Simulation summary

Sr5Ca3Si4 in Pm by hybrid DFT (HSE06) => computed bandgap energy 0.84 eV
CaIrGe3 in I4mm by DFT (r2SCAN) => computed bandgap energy 0.00 eV
IrMg3O6 in R-3 by r2SCANh => computed bandgap energy 1.72 eV
NbTi5Mg4O16 in P1 by r2SCANh => computed bandgap energy 1.17 eV
MoZrO4 in I4_1/amd by hybrid DFT (HSE06) => computed bandgap energy 3.20 eV
Bi3YSi6O18 in P3 by r2SCANh => computed bandgap energy 5.13 eV
OsMnDy in Cmcm by DFT (r2SCAN) (remark: 4f levels left out) => computed bandgap energy 0.00 eV
Al2BaSe4 in Cccm by hybrid DFT (HSE06) => computed bandgap energy 4.04 eV
RuCoO4 in Cmmm by DFT (r2SCAN) => computed bandgap energy 0.00 eV
ordered Hf0.5Ti0.5O2 in P-1 by DD-r2SCANH with spin-orbit coupling => computed bandgap energy 5.40 eV [experimental value: Hf0.5Ti0.5O2 (orthorhombic, Pbcn): optical gap = 3.42 eV (film, as deposited, indirect allowed transition, XPS Hf:Ti 0.48:0.52, optical absorption)]
SrCaYBiO6 in P-1 by hybrid DFT (HSE06) => computed bandgap energy 3.87 eV
AgTaF6 in Fm-3m by hybrid DFT (HSE06) => computed bandgap energy 5.41 eV
Al9Pd2Ca3 in Immm by r2SCAN+rVV10 => computed bandgap energy 0.00 eV
ZnHgMg2S4 in I-4 by hybrid DFT (HSE06) => computed bandgap energy 2.95 eV
ZnMgRb2F6 in P4/mmm by hybrid DFT (HSE06) => computed bandgap energy 7.67 eV
ordered ZnTe0.8S0.2 in I-4 by hybrid DFT (HSE06) => computed bandgap energy 2.36 eV